First-principles data

compound, system, theory, remark, result
wurtzite-type GaN with beryllium substituted on 12.5% and hafnium on 12.5% of the cation sites, "fully relaxed, single Ga36Be6Hf6N48 SQS", HSE06 on r2SCAN+rVV10 geometries, this method missed its lab check, calculated E_gap (counting any defect levels) 3.2 eV
"zinc-doped Hf0.5Zr0.5O2 in the polar Pca2_1 phase, Zn on 3.12% of cation sites with compensating V_O on 1.56% of O sites", "(001) film, equibiaxial strain +2%, one SQS realization (Zr16Hf15ZnO63), lowest unconstrained path found for polarization switching in 32 f.u.", HSE06 on r2SCAN+rVV10 geometries, -, calculated E_gap (at the transition state) 5.2 eV
Sc-doped wurtzite Zn0.67Mg0.33O with Sc on 4.17% of cation sites and charge-compensating vacancies on 2.08% of cation sites, "0 GPa, one Zn29Mg16Sc2O48 quasirandom supercell, lowest of the unconstrained ferroelectric switching paths found, 48 formula units", HSE06 on r2SCAN+rVV10 geometries, -, calculated E_gap (at the transition state) 3.4 eV
8-formula-unit perovskite CaTiO3 cell containing 2 In in place of Ti and 1 vacant O site, "most stable configuration found, fully relaxed cell, P1 symmetry", r2SCAN+rVV10, not checked against measurements, calculated E_gap 2.7 eV